{"formula": "a-InGaZnO₄ (low density, 5.53 g/cc)", "case": "In atom (neighbours O at 2.08, 2.13, 2.13, 2.22 and 2.39 Å; nearest metal Zn at 3.13 Å; 2.81 Å from the defect) at an O vacancy holding one H (charge 0; as H on metal; the missing O was bonded to 3 In and 1 Ga; nearest metals In at 1.9 Å, Zn at 2.1 Å, In at 2.3 Å, Ga at 3.0 Å and Ga at 3.5 Å)", "xc": "r2SCAN meta-GGA", "remark": "not checked against measurements; a learned potential made the glass; this method's Ga and In couplings were 30 to 70% too small in two measured radicals; the isotropic part lacks core polarization; this form is never the stable one in HSE06", "isotropic hyperfine constant A_iso of ¹¹⁵In [MHz]": 310, "¹¹⁵In hyperfine interaction along the principal axis of weakest coupling [MHz]": 304, "intermediate-magnitude principal value of the ¹¹⁵In hyperfine tensor [MHz]": 304, "largest-magnitude principal value of the ¹¹⁵In hyperfine tensor [MHz]": 323}